Simulation summary

We ran ωB97M-V/C-PCM//B3LYP-D4 on the solution-phase reaction Si(OH)2(CH3)(OSiH3) + NH2OH → Si(OH)2(CH3)(ONH2) + SiH3(OH) (solvent: water) (in pure water, 1 M undissociated molecules, continuum solvation only) (remark: checked against only a few measurements) and found that its reaction Gibbs energy ΔrG at 25 °C is 21.9 kJ mol⁻¹. We ran HSE06-D3(BJ)//r2SCAN+rVV10 with a CCSD(T) cluster correction on the etch step (*O)3Si(NH2) + HF(g) + NH3(g) → (*O)2SiF(NH2) + *OH + NH3(g) (HF breaking the Si-O back bond, with NH3 as the proton's relay) on α-cristobalite SiO2(101) with 4.9 NH2 per nm² (periodic slab with a lateral area of 1.63 nm²) (remark: not checked against measurements; the surface is metastable, as it has a lower form) and found that its coadsorption energy E_coads of both reactant molecules (negative = bound) is -1.08 eV, its energy of the separated products relative to the separated reactants is 0.17 eV and its ΔE (separated reactants → adsorbed products) is -0.14 eV. We ran LAK on r2SCAN geometries on an O atom (bonded to 2 In and 1 Ga; 2.91 Å from the defect) at an O vacancy holding one H (charge +1; as H on metal; the missing O was bonded to 3 In and 1 Ga; nearest metals Ga at 1.9 Å, In at 2.2 Å, In at 2.5 Å, In at 2.8 Å and In at 3.2 Å) in amorphous oxide of In and Ga in the atomic ratio 1:1 (remark: such values missed their lab check; a learned potential made the glass) and found that its oxygen-17 quadrupolar coupling C_Q is 4.99 MHz. When the reaction SiF3* → SiF2* + F* on Ir(211) is calculated with rev-vdW-DF2, the F-Si bond length in the transition state (breaking bond) is 2.42 angstrom, the ν_imag of the transition state (magnitude, slab frozen) is 134 cm-1, the net Bader charge of the adsorbate at the transition state is 0.13 e and the ZPE correction to Ea,fwd is -0.03 eV. We ran rev-vdW-DF2 on N(CH3)3(a) → CH3N(CH2)CH3(a) + H(a) on the Mo(110) facet and found that its C-H bond length in the transition state (breaking bond) is 1.49 angstrom, its ν_imag of the transition state (magnitude, slab frozen) is 1143 cm-1, its net Bader charge of the adsorbate at the transition state is -0.34 e and its ZPE correction to Ea,fwd is -0.18 eV. We ran DFT (r2SCAN) on an O atom (neighbours Ga at 1.84 Å (which has 4 O), In at 2.07 Å (4 O), In at 2.26 Å (7 O); 2.46 Å from the defect) at an O vacancy (charge +1; the missing O was bonded to 1 In, 1 Ga and 1 Zn; nearest metals Zn at 1.8 Å, In at 1.9 Å, Ga at 2.4 Å, Zn at 3.0 Å and In at 3.3 Å) in a-InGaZnO (In:Ga:Zn = 2:1:2) (remark: not checked against measurements; a learned potential made the glass; this form is never the stable one in HSE06) and found that its ¹⁷O a_iso is -50.4 MHz, its principal value of A(¹⁷O) with the smallest magnitude is -38.5 MHz, its principal ¹⁷O hyperfine coupling constant of intermediate magnitude is -38.8 MHz and its largest-magnitude principal value of the ¹⁷O hyperfine tensor is -73.8 MHz. We ran LAK + Landauer transport on H_i at the Σ9(221)[1-10] STGB in RuAl (CsCl type) (solute coverage 1.25 atoms/nm²) (remark: the same calculation in r2SCAN missed its lab check on pure metals' clean boundaries; may not be converged) and found that its change in specific resistance relative to the clean grain boundary is 0.038 fΩ m², its specific resistance is 0.939 fΩ m², its average probability of electron reflection is 56.4 % and its specific Landauer conductance (per unit area) is 0.6004 ×10¹⁵ S/m². We ran transition-state theory on r2SCAN+rVV10 on the reaction Si-N + NH3 → Si-NH2 + H-N of one molecule with one Si-N bond in amorphous phase of Hf2Si2O5N2 (one typical site, r(Si–N) = 1.72 Å, CN of attacked Si = 2 O + 2 N, CN of leaving N = 3 Si, θ(Si–N–Si) = 109°, 128° from the reacting bond) (remark: not checked against measurements; a learned potential made the glass; other bonds change too; may be several orders of magnitude too high; the search is unsure in glasses with a metal; the attacked bond doesn't fully break; no tunnelling or back reaction) and found that its log10 of the reaction rate constant k in s⁻¹ at 25 °C, starting from the molecular precursor state beside the bond is -15.5 and its lg r at 25 °C (reaction frequency r per bond in s⁻¹, gas uptake equilibrated at 1 bar) is -30.5.